Cl on O's site in a stack of monoclinic HfO2(010) between TiN(001) electrodes, 10.3 Å from the electrode's outer plane at interface 1, in the monoclinic HfO2, at a site bonded to 3 Hf, 9.4×10¹³ per cm² by HSE06 (remark: one site in one model) -> defect charge state q at the Fermi level of the electrode 1 e, number of electrons transferred from the defect to the electrode (Bader) 0.47, shortest bond length of the Cl atom, to Hf 2.39 angstrom, q$_{B}$(Cl), the net Bader charge -0.69 e